Computed values

* wurtzite GaN, pair made of interstitial Be and a Fe substitutional on Ga (Be_i–Fe_Ga), charge 0, Cs symmetry, atom: the defect's Be, with 2 N, 1 Fe and 1 Ga as neighbours: r²SCAN single-atom (Einstein) wavenumber (stiffest axis, with all other atoms held) 840 cm-1, single-atom (Einstein) wavenumber (middle axis, with all other atoms held) 677 cm-1, single-atom (Einstein) wavenumber (softest axis, with all other atoms held) 354 cm-1
* bixbyite Y2O3, pair made of interstitial O and an Al substitutional on Y (O_i–Al_Y), charge -2, C1 symmetry, atom: the defect's O, with 1 Al, 3 Y and 6 O as neighbours: r²SCAN single-atom (Einstein) wavenumber (stiffest axis, with all other atoms held) 680 cm-1, single-atom (Einstein) wavenumber (middle axis, with all other atoms held) 516 cm-1, single-atom (Einstein) wavenumber (softest axis, with all other atoms held) 483 cm-1